Simulation summary

At the r2SCAN+rVV10 level, monoclinic CsRbSiSe3 (C2/m, #12) shows an energy above the hull (EAH) of 9 meV atom⁻¹, an E_coh per atom of 3.58 eV per atom and a crystal density of 3.88 g cm⁻³.